Simulation summary

We ran DFT-PBEsol on a (11-20) slab of LiYbPb (P-6m2, No. 187) (film thickness 7.3 Å) and found that its surface energy γ is 0.9 J/m2.

When a (001) slab of Sc2ZnN (Cmcm, No. 63) (film thickness 13.3 Å) is calculated with GAM (remark: doubtful: it includes the strain energy of another functional's geometry), the surface energy γ is 1.3 J/m2.

When a (100) slab of CrIr (Pmma, No. 51) (film thickness 10.4 Å) is calculated with rMS-RPBEl (remark: doubtful: it includes the strain energy of another functional's geometry), the surface energy γ is 2.7 J/m2.

We ran rev-vdW-DF2 on a (100) slab of TeSe5 (C2, No. 5) (film thickness 21.1 Å) (remark: doubtful: it includes the strain energy of another functional's geometry) and found that its surface energy γ is 0.5 J/m2.

We ran DFT-HSE06 on the (10-10) surface of AgCrTe2 (R-3m) (5.7 Å film) (remark: doubtful: it includes the strain energy of another functional's geometry) and found that its surface energy γ is 0.5 J/m2.

We ran EAM (force field) on a (11-20) slab of CoCu2Al (R3m, No. 160) (film thickness 3.9 Å) and found that its surface energy γ is 1.7 J/m2.

We ran r²SCAN+SOC on the (010) surface of In5P2As2Sb (Cm) (4.3 Å film) (remark: doubtful: it includes the strain energy of another functional's geometry) and found that its surface energy γ is 0.5 J/m2.

We ran r²SCAN+SOC on a (110) slab of Zr2AuAg (P4/mmm, No. 123) (film thickness 6.5 Å) (remark: doubtful: it includes the strain energy of another functional's geometry) and found that its surface energy γ is 1.4 J/m2.

We ran DFT-r2SCAN on a (11-20) slab of PtAuAg2 (R-3m, No. 166) (film thickness 7.0 Å) and found that its surface energy γ is 1.3 J/m2.

When a (100) slab of Rb2CuAuCl6 (I4/mmm, No. 139) (film thickness 10.5 Å) is calculated with DFT (LDA) (remark: doubtful: it includes the strain energy of another functional's geometry), the surface energy γ is 0.3 J/m2.

When a (0001) slab of trigonal Na3InCl6 (film thickness 18.5 Å) is calculated with HSE12s (remark: doubtful: it includes the strain energy of another functional's geometry), the surface energy γ is 0.1 J/m2.

When the (110) surface of Sc2NiGa (P4/mmm) (9.1 Å film) is calculated with DFT (LDA) (remark: doubtful: it includes the strain energy of another functional's geometry), the surface energy γ is 1.5 J/m2.

When a (110) slab of YAg2In (Fm-3m, No. 225) (film thickness 7.3 Å) is calculated with DFT-HSE06 (remark: doubtful: it includes the strain energy of another functional's geometry), the surface energy γ is 1.1 J/m2.

We ran DFT-PBEsol on a (001) slab of VFe2Pt2 (C2/m, No. 12) (film thickness 8.5 Å) (remark: doubtful) and found that its surface energy γ is 2.6 J/m2.

When the (11-20) surface of CaAu2AgAl2 (P-3m1) (8.9 Å film) is calculated with rMS-RPBEl (remark: doubtful: it includes the strain energy of another functional's geometry), the surface energy γ is 1.0 J/m2.

We ran DFT (LDA) on a (100) slab of IrPdZnSn (I-4m2, No. 119) (film thickness 8.3 Å) (remark: doubtful: it includes the strain energy of another functional's geometry) and found that its surface energy γ is 1.8 J/m2.

When a (110) slab of Co4Ga3Ge (P4/mmm, No. 123) (film thickness 6.0 Å) is calculated with PET-OMat-S (machine-learned potential), the surface energy γ is 1.1 J/m2.

When a (001) slab of Pd2Au2AgCu2 (C2/m, No. 12) (film thickness 17.7 Å) is calculated with DFT-PBEsol, the surface energy γ is 1.6 J/m2.

When a (111) slab of Sc2Ni6B (Fm-3m, No. 225) (film thickness 17.3 Å) is calculated with DFT-r2SCAN, the surface energy γ is 1.7 J/m2.

When a (100) slab of Sr2Ca2Bi2S (I4/mmm, No. 139) (film thickness 12.9 Å) is calculated with HSE12 (remark: doubtful: it includes the strain energy of another functional's geometry), the surface energy γ is 0.6 J/m2.

We ran MACE-MPA-0 (machine-learned potential) on a (100) slab of HfNb2VC4 (I4/mmm, No. 139) (film thickness 6.6 Å) and found that its surface energy γ is 1.7 J/m2.

We ran SCAN+rVV10 on a (110) slab of Mg4La2PtAg (Amm2, No. 38) (film thickness 3.9 Å) (remark: doubtful: it includes the strain energy of another functional's geometry) and found that its surface energy γ is 1.0 J/m2.

When a (101) slab of TiAu4 (I4/m, No. 87) (film thickness 10.1 Å) is calculated with DFT-r2SCAN, the surface energy γ is 1.5 J/m2.

When a (001) slab of LaCuO3 (P2_1/c, No. 14) (film thickness 12.5 Å) is calculated with DFT-PBEsol, the surface energy γ is 0.8 J/m2.